DFT results

Formula  Symmetry  System  Method  Result  experimental value
tetragonal Zr2Pd3Cu  P4mm, no. 99  -  DFT (r2SCAN)  T_c (μ* = 0.10) 0.00 K; T_c (μ* = 0.16) 0.00 K  -
monoclinic CrRh2Te4  C2/m, no. 12  -  DFT (PBEsol)  room-temperature resistivity 85 μΩ·cm  resistivity 1000 μΩ cm (Cr3S4 type, 298 K)
tetragonal Ag5BiF8  I-4m2, no. 119  hole carriers  HSE06 with spin–orbit coupling  absolute Seebeck coefficient S(T = 600 K) at doping level N = 1e+18 cm⁻³ 777 uV/K; absolute Seebeck coefficient S(T = 600 K) at doping level N = 1e+19 cm⁻³ 579 uV/K; absolute Seebeck coefficient S(T = 600 K) at doping level N = 1e+20 cm⁻³ 381 uV/K; absolute Seebeck coefficient S(T = 600 K) at doping level N = 1e+21 cm⁻³ 185 uV/K  -
orthorhombic MgZnSe2  Pmn21, no. 31  mobile electrons  r2SCAN with spin–orbit coupling  absolute Seebeck coefficient S(T = 300 K) at doping level N = 1e+18 cm⁻³ -273 uV/K; absolute Seebeck coefficient S(T = 300 K) at doping level N = 1e+19 cm⁻³ -106 uV/K; absolute Seebeck coefficient S(T = 300 K) at doping level N = 1e+20 cm⁻³ -28 uV/K  -
hexagonal ScCuSi  P-62m, no. 189  -  HSE06 with spin–orbit coupling  intrinsic σ/τ at 300 K 100 ×10¹⁸ per Ω m s; intrinsic σ/τ at 600 K 100 ×10¹⁸ per Ω m s; intrinsic σ/τ at 900 K 100 ×10¹⁸ per Ω m s  -
monoclinic KSbCl6  C2/c, no. 15  -  r2SCAN+rVV10  vibrational free energy F_vib at T = 50 K 29 meV atom⁻¹; vibrational free energy F_vib at T = 100 K 24 meV atom⁻¹; vibrational free energy F_vib at T = 200 K 0.0 meV atom⁻¹; vibrational free energy F_vib at T = 298 K -33 meV atom⁻¹; vibrational free energy F_vib at T = 600 K -180 meV atom⁻¹; vibrational free energy F_vib at T = 1000 K -433 meV atom⁻¹  -
C3H8CaNO7P  P21  electrons  r2SCAN with spin–orbit coupling  maximum PF/τ at 300 K 5.0 ×10¹⁰ W/(m K² s); maximum PF/τ at 600 K 5.9 ×10¹⁰ W/(m K² s); maximum PF/τ at 900 K 5.0 ×10¹⁰ W/(m K² s)  -
MoO3  Pna21  electrons  r2SCAN with spin–orbit coupling  absolute Seebeck coefficient S(T = 600 K) at doping level N = 1e+18 cm⁻³ -684 uV/K; absolute Seebeck coefficient S(T = 600 K) at doping level N = 1e+19 cm⁻³ -487 uV/K; absolute Seebeck coefficient S(T = 600 K) at doping level N = 1e+20 cm⁻³ -295 uV/K; absolute Seebeck coefficient S(T = 600 K) at doping level N = 1e+21 cm⁻³ -119 uV/K  -